Sr3AlO4F (I4/mcm): theory against experiment

Lattice constant c: calculated: r2SCAN 11.17 Å | experiment: 11.144 Å
Lattice constant a: calculated: r2SCAN 6.765 Å | experiment: 6.782 Å